β-phase Si3N4(0001), clean and reconstructed, one impact of a neutral 50 eV Ar atom, incident at 75° from the normal, on a line that passes 0.98 Å from N at the top and 1.38 Å from Si 0.6 Å below the top, slab at 0 K, at the moment of the greatest force on the projectile; r2SCAN+rVV10 on r2SCAN geometries (remark: not checked against measurements; one trajectory, not a mean); potential energy change ΔE_pot from the resting slab and far-off projectile: 8.63 eV
amorphous In-Zn oxide (In:Zn = 5:1), O atom (bonded to 3 In and 1 Zn; 3.52 Å from the defect) at interstitial H (charge -1; as a hydroxyl; nearest metals In at 2.4 Å, In at 2.7 Å, In at 2.8 Å, In at 2.8 Å and Zn at 3.2 Å); DFT-r2SCAN (remark: not checked against measurements; a learned potential made the glass; it may ionize in a larger cell; metals trap two of the electrons, and in HSE06 such forms are almost never as stable as charge +1; includes a lasting rearrangement of the glass; without the cell's charged background, about 0.2 eV higher per unit of positive charge; with the core hole its sign may differ); O 1s binding energy shift in the initial-state approximation, relative to the O mean in the pristine film: -0.23 eV; ΔEB(O 1s, initial state) with respect to the same site in the defect-free cell: 0.22 eV
monoclinic ZrO2 (P21/c), C on O's site next to La on Zr's site, charge 0, spin 1/2, on the O site with 4 Zr at a mean 2.21 Å, about C1 symmetry, nucleus: O with 3 Zr at 2.03 to 2.16 Å, 4.55 Å from the atom with the most spin; DD-PBE0 on HSE06 geometries; ¹⁷O isotropic hyperfine coupling constant: -11.5 MHz; ¹⁷O dipolar hyperfine coupling T (A∥ = a_iso + 2T): -2.41 MHz; e²qQ/h for ¹⁷O: -0.85 MHz; net unpaired spin inside the atomic Voronoi polyhedron: 0.014 electrons
4H-SiC (P63mc), F on C's site next to Si on C's site, 4H polytype, charge -1, on the C site with 4 Si at 1.89 Å; DFT-r2SCAN (remark: such values missed their lab check); initial-state C 1s core-level shift ΔEB with respect to the perfect crystal for the atom at 2.5 Å from the defect centre: -0.44 eV; initial-state C 1s core-level shift ΔEB with respect to the perfect crystal for the atom at 2.7 Å from the defect centre: -0.26 eV; initial-state C 1s core-level shift ΔEB with respect to the perfect crystal for the atom at 2.9 Å from the defect centre: -0.62 eV; initial-state C 1s core-level shift ΔEB with respect to the perfect crystal for the atom at 3.2 Å from the defect centre: -0.20 eV; initial-state C 1s core-level shift ΔEB with respect to the perfect crystal for the atom at 3.8 Å from the defect centre: -0.44 eV; initial-state C 1s core-level binding-energy shift relative to the perfect crystal (single atom 3.9 Å from the defect center, lower value of the 2 inequivalent sites at that distance): -0.67 eV
W (Im-3m), Rh randomly substituted for W, N_defects/N_sites = 3.0/100, static ions, directional average; PBEsol + Kubo-Greenwood; ρ0: 18.7 μΩ·cm; ρ_res/c (c = defect concentration): 6.2 μΩ cm per % of sites
beta-Ga2O3, C-Li pair (C_O–Li_i), charge +1, on the O site with 3 Ga at 1.84 to 1.94 Å, atom: Li with 3 O at 1.75 to 1.87 Å and 4 Ga at 2.42 to 2.56 Å, part of the defect; PBEsol ΔSCF on r2SCAN geometries (remark: such values missed their lab check, which had only other elements); Li 1s XPS chemical shift vs. Li on the Ga site (q = -2): 2.17 eV
α-Al2O3 (R-3c), N on O's site next to a vacancy of O, net spin 0 μB at charge +3 and 1 μB at charge +2, in a metastable form at charge +2; DD-r2SCAN (remark: it has rearranged away from the named sites; a lower electronic state was found; one vibration describes it poorly; such barriers missed their lab check, and real ones can be far lower); Eb,p (classical, CC diagram, q = +2 before capture): 0.45 eV; hole capture barrier from Marcus theory (initial charge state +2): 0.22 eV
GaF3(01-12) surface at its five-coordinated site, reaction GaBr3* → Ga vacancy + GaBr3(g) at a top Ga atom (originally bonded to 5 F), 2.01 nm² supercell; r2SCAN+rVV10 (remark: not checked against measurements; a state may be metastable); energy change on desorption of the etch product: 2.38 eV